When a Cl atom (bonded to Ta) of intact adsorbed TaCl5 on amorphous Al2O3 bearing 7.2 OH groups per square nanometer (adsorption density 0.90 nm⁻²) is calculated with HSE06 ΔSCF on r2SCAN+rVV10 geometries (remark: not checked against measurements; one small patch, and a learned potential made the glass; the surface is metastable, as it has a lower form; a bond of the surface opens), the Cl 2p3/2 core-level shift vs. the mean of the 5 Cl atoms bonded to Ta in gas-phase TaCl5 is -3.25 eV. We ran RPBE ΔSCF on r2SCAN+rVV10 geometries on a Cl atom (in Cl4Mo; bonded to Mo, and to Ir of the surface; Cl-Mo 2.50 Å, Cl-surface Ir 2.40 Å; one of 2 alike) of reacted MoCl5 (split into Cl4Mo (on Ir and O) and Cl (on Ir)) on Ir(111)-(2×2) with 0.25 ML of O in fcc sites (adsorption density 0.98 nm⁻²) (remark: not checked against measurements; other products may be lower) and found that its ΔBE(Cl 2p3/2) vs. Cl bonded to H in HCl(g) (adsorbate-free surface work function Φ added) is -3.75 eV. When a Cl atom (in ClOS; bonded to S, and to Zr of the surface) of reacted SOCl2 (split into ClOS (on O and Zr) and Cl (on Zr)) on bare monoclinic-phase ZrO2 (-111) substrate (adsorption density 0.75 nm⁻²) is calculated with HSE06 ΔSCF on r2SCAN+rVV10 geometries (remark: not checked against measurements; other products may be lower), the Cl 2p3/2 XPS chemical shift referenced to the Cl atom bonded to S in the free SOCl2 molecule is -2.43 eV. We ran r2SCAN ΔSCF on r2SCAN+rVV10 geometries on a Cl atom (in Cl3Si; bonded to Si) of the adsorbed product of the step SiCl3* → SiCl2* + Cl* (earlier: Si2Cl6 dissociates at its bond to SiCl3; SiCl3 = trichlorosilyl) on bare monoclinic-phase HfO2 (-111) substrate (adsorption density 0.76 nm⁻²) (remark: not checked against measurements; the product may have lower forms) and found that its Cl 2p3/2 XPS chemical shift referenced to the Cl atom bonded to Si in the free Si2Cl6 molecule is -2.16 eV, its ΔBE_initial(Cl 2p3/2) vs. Cl bonded to Si in Si2Cl6(g) is -0.99 eV and its final-state relaxation contribution to the Cl 2p3/2 chemical shift from chlorine bonded to silicon in the free Si2Cl6 molecule is -1.17 eV. We ran HSE06 ΔSCF on r2SCAN+rVV10 geometries on a Cl atom (in ClMoO2; bonded to Mo) of reacted MoO2Cl2 (split into ClMoO2 (on Si) and Cl (on Si)) on pristine p(2×2)-reconstructed Si(100) with buckled dimers (adsorption density 0.85 nm⁻²) (remark: not checked against measurements; other products may be lower) and found that its Cl 2p3/2 XPS chemical shift referenced to the Cl atom bonded to Mo in the free MoO2Cl2 molecule is -2.72 eV.